Computed values

1. InGaZnO4 in a low-density amorphous state at 5.53 g/cm³, O atom (bonded to 4 In; 3.52 Å from the defect) at interstitial H (charge +1; as a hydroxyl; nearest metals Zn at 2.6 Å, In at 2.7 Å, In at 2.8 Å, Ga at 3.2 Å and Ga at 3.2 Å): LAK on r2SCAN geometries (remark: such values missed their lab check; a learned potential made the glass; includes a lasting rearrangement of the glass; the sign means little, as η is near 1) ¹⁷O quadrupole coupling C_Q (eQV_zz/h) 0.48 MHz
2. amorphous InZnO_x (In/Zn = 1/2), O atom (bonded to 2 In and 2 Zn; 3.39 Å from the defect) at an O vacancy holding one H (charge +1; as H on metal; the missing O was bonded to 2 In and 2 Zn; nearest metals Zn at 2.0 Å, Zn at 2.1 Å, In at 2.1 Å, In at 2.4 Å and Zn at 3.4 Å): LAK on r2SCAN geometries (remark: such values missed their lab check; a learned potential made the glass) ¹⁷O quadrupole coupling C_Q (eQV_zz/h) -3.43 MHz